Crystal	Space group	experiment	Theory	Remark	ΔH_f [eV atom⁻¹]
AgYScAl	F-43m	-	OFR2	-	-0.36
monoclinic yttrium(III) selenide	C2/c, No. 15	-	PET-MAD-S 1.6 (machine-learned potential)	-	-2.18
monoclinic TiSn2Te6	C2/m, No. 12	-	optPBE-vdW	-	-0.28
TiIrRhGa	F-43m	-	MS0	-	-0.87
rhombohedral BiCaBaBr	R-3m, No. 166	-	rev-vdW-DF2	-	-1.54
tetragonal AlPt6Ta	P4/mmm, No. 123	-	DFT-HSE06	-	-0.89
orthorhombic CuAuNi2	Cmmm, No. 65	-	PET-OMat-S (machine-learned potential)	-	0.10
SrIr2As2	I4/mmm	-	TPSS	-	-0.59
orthorhombic tantalum monohydride	Cccm, No. 66	-	r²SCAN+rVV10	-	-0.21
monoclinic Cd2Mg2STe3	Cm, No. 8	-	r²SCAN+D3(BJ)-ATM	doubtful: it includes the strain energy of another functional's geometry	-0.88
trigonal Al3GaB2As6	P3m1, No. 156	-	r²SCAN+D3(BJ)	-	-0.23
tetragonal HgCdC4N4S4	I-4, No. 82	-	DFT-r2SCAN	-	0.11
Mg2Zn4Se3S2Te	P1	-	SOGGA	doubtful: it includes the strain energy of another functional's geometry	-0.78
Pb2MgSnTe4	R3m	-	DFT-r2SCAN	-	-0.55
BaPtSi3	I4mm	-	DFT-HSE06	-	-0.66
InB2P3	P3m1	-	RPA@r²SCAN	-	-0.09
chalcopyrite silver indium selenide	-	formation enthalpy = -241.8 kJ/mol	DFT-r2SCAN	-	-0.54
Ti2Ir	I4/mmm	-	rev-vdW-DF2	-	-0.72
monoclinic InBiSe3	P2_1/m, No. 11	-	r²SCAN+D3(BJ)-ATM	-	-0.55
tetragonal NbTi2ZrGe2	P4mm, No. 99	-	DFT-PBEsol	-	-0.69
TiTaW4	Cmmm	-	TPSS	doubtful: it includes the strain energy of another functional's geometry	-0.09
trigonal ordered KSe0.25S0.75	P3m1, No. 156	-	DFT-PBEsol	-	-0.94
SrNiGe	P4/nmm	-	DFT-r2SCAN	-	-0.48
As2SO6	C2/c	As2SO6 (phase not stated): formation enthalpy = -1194.3 kJ/mol (298.15 K)	DFT-r2SCAN	-	-1.25
CrB-type niobium monoboride	Cmcm, No. 63	-	DFT-PBEsol	-	-0.85
hexagonal AuBa	P6_3/mmc, No. 194	-	DFT-HSE06	-	-0.62
orthorhombic ordered Mo0.5W0.5Au4	Cmmm, No. 65	-	PET-MAD-S 1.6 (machine-learned potential)	-	0.16
cubic AlCo2Sc	Fm-3m, No. 225	-	DFT-PBEsol	-	-0.53
BaSrTe2O6	R-3	-	r²SCAN+D4	-	-2.02
trigonal GaTaMnC	P-3m1, No. 164	-	DFT-PBEsol	-	-0.37
BeHgCdSe3	Imm2	-	DFT-HSE06	-	-0.59
cubic barium fluorosilicate	Fm-3m, No. 225	BaSiF6 (R-3m): formation enthalpy = -2894 kJ/mol (298 K)	PET-MAD-S 1.6+D3(BJ) (machine-learned potential)	-	-3.78